First-principles data

Task: estimate the r2SCAN+D3(BJ)-ATM+SOC result for ordered In0.625Al0.375P0.5Sb0.5 (R3m) (remark: doubtful: so small a gap may close between the k-points).
Answer: theoretical E_g 0.1 eV

Task: estimate the SevenNet-0 (machine-learned potential) result for Ti3Ru4Sb (R-3m).
Answer: bulk modulus B_0 206 GPa

Task: estimate the GAM result for WSSe (P3m1) (P3m1 chemical order, 33% hetero-pairs) (remark: doubtful: it includes the strain energy of another functional's geometry).
Answer: E_form -0.2 eV/atom

Q: What does r²SCAN give for Ba2AlBiO6 (I4/mmm) (on the lattice of Sr2AlBiO6) (remark: doubtful: two programs disagree under PBEsol)?
A: The theoretical E_g is 0.8 eV.

Q: What does r2SCAN+D3(BJ) give for C4H6N2Te2Ge (Pmmn) (at 1 GPa)?
A: The volume is 15 Å3/atom.

Task: estimate the SevenNet-l3i5 (machine-learned potential) result for CaAgAs (P-6m2).
Answer: bulk modulus B_0 48 GPa

Task: estimate the r²SCAN result for ordered Rb0.5K0.5PbBi (P3m1).
Answer: hole conductivity effective mass (directional harmonic mean) 0.250 m_e

Q: What does r²SCAN give for Cd2Zn5Te7 (R3m) ((0001) biaxial strain, ε = +0.5%)?
A: The theoretical E_g is 1.4 eV.

Q: What does PBEsol+SOC give for Zr2Sn (P4/nmm) (remark: doubtful: it includes the strain energy of another functional's geometry)?
A: The E_form is -0.5 eV/atom.

Q: What does vdW-DF give for Ti2Zr2O (P4/mmm) (+1.6% biaxial strain in the (110) plane)?
A: The density of states within about 0.2 eV of the Fermi energy is 1.102 states/eV per atom.

Q: What does PBEsol give for Ni8CuAu3 (P-6m2)?
A: The density of states within about 0.4 eV of the Fermi energy is 1.724 states/eV per atom and the max. atomic spin moment m_s is 0.436 μ_B.

Task: estimate the SCAN result for In3GaAl3P7 (R3m).
Answer: hole conductivity effective mass (directional harmonic mean) 0.311 m_e

Task: estimate the SCAN result for ordered In0.6Ga0.4P (C2).
Answer: theoretical E_g 1.3 eV

Q: What does PET-OMAD-S (machine-learned potential) give for Au3BiSe4 (C2/m)?
A: The volume is 22 Å3/atom.

Q: What does r²SCAN give for Pb2RuTaO6 (P4/mmm)?
A: The density of states within about 0.2 eV of the Fermi energy is 0.214 states/eV per atom, the spin polarization near the Fermi level is -94.36 % and the max. atomic spin moment m_s is 0.767 μ_B.

Q: What does r²SCAN give for Mg2Co2Sn (P4/mbm) (remark: doubtful)?
A: The volume is 17 Å3/atom.

Task: estimate the r²SCAN result for LaFeCuAl5 (Imm2).
Answer: E_form -0.3 eV/atom

Q: What does r²SCAN give for MnGe4S5 (I4) (in the MnGe4Se5 lattice)?
A: The net magnetization is 0.5 μB per atom.

Q: What does r²SCAN give for CuZr (Cm) (uniaxial [001] strain of -4.5%)?
A: The unit cell dimension a is 6.659 angstrom, the unit-cell edge length b is 8.361 angstrom, the c lattice constant is 5.037 angstrom, the crystal density is 7.457 g/cm3, the average nearest-neighbour interatomic distance is 2.620 angstrom and the min. Zr–1NN distance is 2.590 angstrom.
Experimentally, unstrained CuZr (amorphous) has a density of 7.3 g/cm³.

Q: What does PBEsol+DMFT give for FeMoO4 (Cmcm) (in the CuMoO4 lattice)?
A: The largest long-lived d-shell local moment in the paramagnetic state is 3.788 μ_B and the largest unscreened (instantaneous) d-shell local moment is 3.821 μ_B.

Q: What does LDA give for SnBe3S3Se (Pmm2)?
A: The volume is 18 Å3/atom.

Task: estimate the LDA result for a free-standing 2D crystal of ordered PbSe0.5Te0.5 (remark: doubtful).
Answer: hole conductivity effective mass (directional harmonic mean) 0.128 m_e

Q: What does r²SCAN give for AlAs (Pa-3)?
A: The crystal density is 4.002 g/cm3, the average nearest-neighbour interatomic distance is 2.409 angstrom, the unit cell dimension a is 6.968 angstrom and the average nearest-neighbor distance at the 4-coordinate Al site is 2.489 angstrom.
In the lab, AlAs (cubic, F-43m) shows a density of 3.76 g/cm³ (300 K).

Task: estimate the HSE06 result for ScCr2Ge2 (I4/mmm).
Answer: density of states within about 0.2 eV of the Fermi energy 0.255 states/eV per atom and max. atomic spin moment m_s 3.409 μ_B

Q: What does rev-vdW-DF2 give for Nb3TeI7 (P3m1) (ε = +1.6% along [11-20], all other strain components zero)?
A: The average electron effective mass is 0.85 m_e.

Q: What does RPA@r2SCAN give for LiTaO2 (P63/mmc) (remark: doubtful: it includes the strain energy of another functional's geometry)?
A: The E_form is -2.6 eV/atom.

Task: estimate the r²SCAN result for Sn2Cd2S3Te (P4mm).
Answer: crystal density 5.612 g/cm3, average nearest-neighbour interatomic distance 2.635 angstrom, unit cell dimension a 4.200 angstrom, c lattice constant 11.51 angstrom and average nearest-neighbor distance at the 6-coordinate Sn site 3.014 angstrom

Task: estimate the HSE06 result for La2RhPdB2N2 (C222).
Answer: theoretical E_g 0.0 eV

Task: estimate the LDA result for CdHgZn2S4 (I-42m).
Answer: theoretical minimum direct band gap 0.937 eV

Task: estimate the MACE-MPA-0 (machine-learned potential) result for AlB4Sb3As2 (R3m) (uniaxial [11-20] strain of +1.5%).
Answer: volume 18 Å3/atom

Task: estimate the PBEsol result for AuNiSn (P-62m).
Answer: volume 16 Å3/atom

Task: estimate the SevenNet-l3i5 (machine-learned potential) result for EuIr2Sb2 (I4/mmm) (remark: without LO-TO splitting).
Answer: ω_max(Γ) 192 cm^-1